Computed values

L21 Pd2MnIn
functional: r²SCAN
bulk modulus B: 137 GPa

Hg2CdZnTe4 [I-4]
functional: r2SCAN+rVV10
bulk modulus B: 45 GPa

AgNb3S6 [P63/mcm]
functional: r²SCAN
bulk modulus B: 62 GPa

Fe4GaAl3 [Pmmm]
functional: r²SCAN
bulk modulus B: 141 GPa